formula & method & remark & result \\
\hline
orthorhombic CaPtO$_{3}$(010)/hexagonal Zr$_{2}$N$_{2}$S(0001) & r²SCAN+rVV10 & - & work of separation 1.51 J/m²; shortest distance across 2.11 Å; interface dipole 1.57 eV \\
Fm-3m LaSb(100) on Pm-3m SrMg(100) & r²SCAN+rVV10 & - & work of separation 1.04 J/m²; shortest distance across 2.88 Å; contact potential 0.51 eV \\
trigonal SnSe$_{2}$(0001)/monoclinic La$_{2}$SiO$_{5}$(010) & r²SCAN+rVV10 & - & work of separation 0.36 J/m²; shortest distance across 2.77 Å; interface dipole 0.07 eV \\
hexagonal LaZn$_{5}$(10$\bar{1}$0)/orthorhombic LiC(011) & r²SCAN+rVV10 & this method failed a lab check: work of separation & work of separation 0.98 J/m² \\